bare Cu(111), reacted BBr3 (split into BBr2 (on Cu) and Br (on Cu)), coverage 1.14 per nm² by r2SCAN on r2SCAN+rVV10 geometries (remark: other products may be lower) -> adsorbate-modified work function 4.83 eV
gas-phase dissociation HfCl2(OMe)⁻ → HfCl2⁻ + OCH3 by ωB97M-V//ωB97X-D3(BJ) (remark: not checked against measurements) -> dissociation energy at 0 K 4.77 eV
an O vacancy in amorphous Ga-Zn oxide (Ga:Zn = 5:1), 174-atom sample no. 2, Fermi level at the conduction band minimum, against ½O2 by DD-PBE0 (remark: a learned potential made the glass; not checked against measurements) -> formation plus migration energy for long-range diffusion, from the lowest-energy site, charge state +2 6.39 eV
gaseous GeMe3(CH2Ph)⁺, doublet, cation of: (benzyl)trimethylgermane by ωB97X-D3(BJ) -> min. Ge-C distance (centre to ligand) 1.932 Å, max. central atom-ligand distance d(Ge-C) 2.156 Å, smallest ∠(C–Ge–C) 99 degrees, largest ∠C–Ge–C 115 degrees
methyl-functionalized amorphous SiO2 (model of SiOCH) with 2.8 Si-CH3/nm² and 1.4 OH/nm², butyltrihydroxysilane adsorbed, lateral cell area: 1.45 nm² by transition-state theory on rev-vdW-DF2//r2SCAN+rVV10 (remark: not checked against measurements; one patch of a glass that a learned potential made; the slab may have a lower form) -> Arrhenius parameter Ea of molecular desorption at 250 °C 0.95 eV, log10 of the molecular desorption rate constant in s⁻¹ at 150 °C 8.5, log10 of the molecular desorption rate constant in s⁻¹ at 250 °C 10.7, log10 of the molecular desorption rate constant in s⁻¹ at 350 °C 12.1, log10 of the molecular desorption rate constant in s⁻¹ at 450 °C 13.2
reaction Ir(MeCp)(chd)* → Ir(cyclo[CH2CHCHCHCHCH])(MeCp)* + H* on Ir(111) precovered with 3.7 NH per nm², 1.61 nm² cell, chd: 1,3-cyclohexadiene by r2SCAN+rVV10//rev-vdW-DF2 (remark: the same calculation in rev-vdW-DF2 missed its lab check on clean surfaces' barriers; the barrier may be too high, as the path starts above the reactants' lowest state; the layer rearranges into a higher form than its reference, and a lower one may exist; the search may have missed a lower arrangement of the layer; it binds differently on the clean surface) -> difference in gas-referenced transition-state energy between the covered and clean surfaces (covered − clean) 1.09 eV
O_i in a-In-Ga-Zn-O (In:Ga:Zn = 1:2:1), at a site where it rests at charge 0 as a peroxide ion, with O bonded to Zn at 2.00 Å, Zn at 2.03 Å, Zn at 2.14 Å, and O bonded to Ga at 2.03 Å by HISS (remark: a learned potential made the glass; not checked against measurements, and a related check on crystals missed; one site in one model) -> (0/2−) thermodynamic transition level below the conduction band edge 1.49 eV, (0/2−) thermodynamic transition level above the valence band edge 2.28 eV
single gas-phase pair of neutral Zr and Te atoms, lowest state found, a positive value means Te is the positive end of the dipole by scalar-relativistic r2SCAN -> net electric dipole at a pair distance of 0.8 Å -3.53 D, net electric dipole at a pair distance of 0.9 Å -3.67 D, net electric dipole at a pair distance of 1 Å -3.60 D, net electric dipole at a pair distance of 1.1 Å -3.14 D, net electric dipole at a pair distance of 1.2 Å 0.01 D, net electric dipole at a pair distance of 1.3 Å -0.26 D
amorphous In-Ga-Zn oxide (In:Ga:Zn = 3:1:2), O atom (bonded to 1 In, 1 Ga and 1 Zn; 3.88 Å from the defect) at interstitial H (charge -1; as a hydroxyl; nearest metals In at 2.4 Å, In at 2.5 Å, Ga at 2.6 Å, Zn at 2.7 Å and Zn at 2.8 Å) by r2SCAN (remark: such values missed their lab check; a learned potential made the glass; metals trap two of the electrons, and in HSE06 such forms are almost never as stable as charge +1) -> NQCC C_Q for ¹⁷O 4.63 MHz, asymmetry ηQ of the quadrupole coupling tensor 0.14
amorphous In-Ga-Zn-O (In:Ga:Zn = 1:4:1), O atom (bonded to 2 Ga and 1 Zn; 2.92 Å from the defect) at an O vacancy holding one H (charge -1; as H on metal; the missing O was bonded to 3 Ga; nearest metals Ga at 1.8 Å, Ga at 2.2 Å, Ga at 2.4 Å, Ga at 2.8 Å and Zn at 3.2 Å) by r2SCAN (remark: such values missed their lab check; a learned potential made the glass; it may ionize in a larger cell; metals trap two of the electrons, and in HSE06 such forms are almost never as stable as charge +1) -> NQCC C_Q for ¹⁷O 5.08 MHz, asymmetry ηQ of the quadrupole coupling tensor 0.42
reaction of ZrF4 with HI to form ZrF3I and HF in the gas phase by ωB97M-V//ωB97X-D3(BJ) (remark: this method missed its lab check on activation energies; the saddle lies below the separated products) -> enthalpic barrier at 298 K from infinitely separated reactants along the singlet reaction path 32.4 kJ/mol
gaseous BiI⁻, anion of: bismuth monoiodide by ωB97M-V//ωB97X-D3(BJ) (remark: a ground state's spin is unsure) -> 2S+1 (ground state) 2
amorphous Si3N4 with 4.3 NH2 and 4.3 NH per nm², reaction [C4H10O3Si]H* + Ru(EtCp)2 → [C4H10O3Si]Ru(EtCp)* + EtCpH (Ru(EtCp)2 = bis(ethylcyclopentadienyl)ruthenium) at a full inhibitor layer of butyltrihydroxysilane (bound by Si(nBu)(OH)3 + NH2* → SiC4H11O3* + NH3; 3.4 per nm²), 1.16 nm² cell, gas at 10 Pa by transition-state theory on optB88-vdW//r2SCAN+rVV10 (remark: not checked against measurements; its edge-sharing tetrahedra may be unusually reactive; one patch of a glass that a learned potential made; the slab has a lower form; with estimated vibrations) -> Arrhenius activation energy of the surface reaction starting from the adsorbed state at 250 °C 2.91 eV, log10[k(250 °C)/s⁻¹] for the adsorbed precursor state reacting -15.1, log10(k_−1/s⁻¹) for the reverse step at 250 °C 6.3, Arrhenius activation energy for product desorption into the gas phase at 250 °C 0.82 eV, common logarithm of k_des in s⁻¹ for the volatile product at 250 °C 7.9, log10 of the probability of reaction per gas-surface collision at 250 °C -22.5
non-crystalline Al2O3 carrying 7.2 fluorine atoms per nm² of surface, surface Al atom (bonded to F and 3 O, and to C of the adsorbate; 1.5 Å below the adsorbate-free surface's top heavy atom) beside intact adsorbed GaMe3, adsorbed at a surface density of 0.90 × 10¹⁴ per cm² by HSE06 ΔSCF on r2SCAN+rVV10 geometries (remark: its lab check passed, but had no case like this; one small patch, and a learned potential made the glass; the surface is metastable, as it has a lower form; at best metastable, as a reacted form is lower; a bond of the surface opens) -> Al 2p3/2 relative binding energy (substrate line set to zero) 0.73 eV
the gas-phase ligand exchange RhF6 + SiH2Cl2 → RhClF5 + SiH2ClF by ωB97X-D3(BJ) -> distance between the Rh and F atoms of the reacting bond in the first reactant 1.81 Å, MBO of the reacting Rh–F bond in reactant 1 0.90, Hirshfeld charge of Rh in the first reactant 1.05 e, Si–Cl interatomic distance for the bond undergoing reaction in the second reactant 2.04 Å, Mayer bond index for the Si-Cl bond that reacts in the second reactant 1.18, Hirshfeld charge of the silicon atom in the second reactant 0.35 e
a free-standing (110) film of 8 cation layers cut from polar orthorhombic (Pca21) ZrO2, polar axis c, with 3 × (O replaced by NH) on each face per 37 Å² cell by r2SCAN+rVV10 (remark: not checked against measurements) -> bulk-normalized polar displacement at the slab center (component along the bulk polarization) 80 %, magnitude of the in-plane cation–anion polar displacement at the film center 0.232 Å, magnitude of the out-of-plane cation–anion polar displacement at the film center 0.003 Å